* ZnCd2S3 (space group Cmc21): r2SCAN calculated band gap 1.9 eV
* ordered Hf₀.₂₅Zr₀.₂₅Ti₀.₅N (space group I4/mmm), (100) facet, 4.4 Å thick: PBE calculated band gap 0.0 eV